First-principles data

- OH-terminated m-HfO<sub>2</sub>(-111) (terminal OH: 2.3 nm⁻², bridging OH: 2.3 nm⁻²), C atom (in a molecule with no bond to the surface; bonded to H, 2 C and Ru; one of 8 alike) of intact adsorbed Ru(EtCp)2, coverage 0.76 per nm²: r²SCAN on r²SCAN+rVV10 geometries ground-state partial charge on C from Bader analysis -0.05 e, Bader charge of C with the core hole (hole charge included) -1.23 e, screening electrons gained by the adsorbate with the core hole (Bader count, which overstates charge transfer) 0.08, initial-state C 1s CLS range over like atoms (max − min) 0.21 eV